transition-state theory on r2SCAN+rVV10 gives tetrakis(dimethylamido)hafnium adsorbed on a full inhibitor layer of 1-hexene (bound by BuCHCH2 → C6H11* + ½ H2; 4.4 per nm²), less one molecule per cell, on clean ruthenium (0001) surface (slab cell with a surface area of 1.57 nm²) (remark: not checked against measurements; with estimated vibrations) an Arrhenius activation energy of molecular desorption at 250 °C of 0.95 eV, a log10 of the prefactor of molecular desorption in s⁻¹ at 250 °C of 19.1, a log10(k_des/s⁻¹) for molecular desorption at 150 °C of 7.8, a log10(k_des/s⁻¹) for molecular desorption at 250 °C of 10.0 and a log10(k_des/s⁻¹) for molecular desorption at 350 °C of 11.4.
transition-state theory on ωB97M-V//r2SCAN+rVV10 gives the reaction [C6H6N]* + HfCl4 → Cl* + [C6H6N]HfCl3 at a full inhibitor layer of aniline (bound by aniline + OH* → C6H6N* + H2O; 4.6 per nm²) on monoclinic HfO2(-111) hydroxylated to 2.3 OH/nm² at terminal sites and 2.3 OH/nm² at bridging sites (1.31 nm² surface unit cell, gas-phase pressure of 10 Pa) (remark: not checked against measurements; a higher saddle may lie on the way; an unconfirmed saddle; with estimated vibrations) an Arrhenius activation energy referenced to the adsorbed state at 250 °C of 2.54 eV, a base-10 logarithm of the unimolecular rate constant from the adsorbed state in s⁻¹ at 250 °C of -13.3, a log10 of the rate constant of the reverse reaction in s⁻¹ at 250 °C of -11.0 and a log10 of the probability of reaction per gas-surface collision at 250 °C of -26.6.